DFT results

r2SCAN+SOC run on InAlSb2 (P-4m2) finished: r2SCAN gap with the coupling = 0.80 eV